1. a-InGaZnO4, Zn atom (bonded to 5 O; to 4 O without the defect; 3.25 Å from the defect) at an O vacancy holding one H (charge -1; as H on metal; the missing O was bonded to 1 In and 2 Ga; nearest metals Ga at 1.5 Å, Zn at 1.6 Å, Zn at 2.3 Å, Ga at 2.5 Å and Ga at 3.0 Å): HSE06 on r2SCAN geometries (remark: such values missed their lab check; a learned potential made the glass; metals trap two of the electrons, and in HSE06 such forms are almost never as stable as charge +1) C_Q(⁶⁷Zn) 15.9 MHz